{"compound": "ScSb", "space_group": "P63/mmc", "system": "(11-20) surface, 8.2 Å film", "method": "HSE06 hybrid DFT", "computed min. direct gap [eV]": 0.728}
{"compound": "La3SO3", "space_group": "R-3", "method": "HSE06 hybrid DFT", "computed largest eigenvalue gap in the neighborhood of the Fermi level [eV]": 3.073, "computed energy gap between occupied and unoccupied states [eV]": 0.883}
{"compound": "NiCu2Sn4", "space_group": "R-3m", "system": "point defect Co_Cu, sublattice concentration 1/8", "method": "BEEF-vdW", "DOS within ~0.4 eV of EF [states/eV per atom]": 0.429}
{"compound": "GeSi4C4Sn", "space_group": "I-4", "system": "neutral point defect v_Si, 40-atom host supercell, chemical potentials taken from the elemental phases", "method": "r2SCAN meta-GGA", "formation energy [eV]": 3.87}
{"compound": "BaSc2Ni9", "space_group": "R-3m", "system": "point defect Lu_Sc, 12.5% Lu doping", "method": "DFT (PBEsol)", "DOS within ~0.4 eV of EF [states/eV per atom]": 1.065, "spin polarization P close to the Fermi level [%]": -9.73, "maximum local spin moment [Bohr magnetons]": 0.119}
{"compound": "Hf2Pt9Bi", "space_group": "P4/mmm", "system": "neutral point defect Hf_Pt (site 3 of 4), 24-atom host supercell, chemical potentials taken from the elemental phases", "method": "r2SCAN+SOC", "remark": "doubtful: it includes the strain energy of another functional's geometry", "formation energy [eV]": 0.61}
{"compound": "Mn2Fe5 (010)", "space_group": "P-1", "system": "10.6 Å thick film", "method": "HSE12s", "WF [eV]": 3.60}
{"compound": "RhAgTe4", "space_group": "P2/m", "system": "point defect Sb_Ag, sublattice concentration 1/4", "method": "HSE06 hybrid DFT", "DOS within ~0.4 eV of EF [states/eV per atom]": 0.295}
{"compound": "Nb3VGa2C2 (11-20)", "space_group": "P3m1", "system": "7.7 Å thick film", "method": "mBEEF", "computed band gap [eV]": 0.00}
{"compound": "ordered GeS1.5Se0.5", "system": "2D form", "method": "r2SCAN meta-GGA", "electron affinity [eV]": 5.74}
{"compound": "Ta2Ru3Rh3", "space_group": "Pm", "method": "DFT (PBEsol)", "volume per atom [A^3/atom]": 14.3}
{"compound": "Zr2PtSi2Ge", "system": "(100)-oriented slab, thickness ≈ 8 Å, indices referred to the ordered cell", "method": "SG4", "DOS within ~0.2 eV of EF [states/eV per atom]": 0.555}
{"compound": "SrAuSi", "space_group": "P3m1", "method": "DFT (PBEsol)", "DOS within ~0.4 eV of EF [states/eV per atom]": 0.552}
{"compound": "Sn3Ge5Si4", "space_group": "Cm", "method": "HSE06 hybrid DFT", "computed largest eigenvalue gap in the neighborhood of the Fermi level [eV]": 0.237, "computed energy gap between occupied and unoccupied states [eV]": 0.237}
{"compound": "YScN2", "space_group": "Pmmm", "method": "SCAN", "volume per atom [A^3/atom]": 13.0}
{"compound": "Cs2MgBr2Cl2", "space_group": "I4/mmm", "method": "DFT (PBEsol)", "mean clamped-ion dielectric constant": 2.977, "mean long-wavelength refractive index": 1.726, "Δn (ne − no)": -0.011}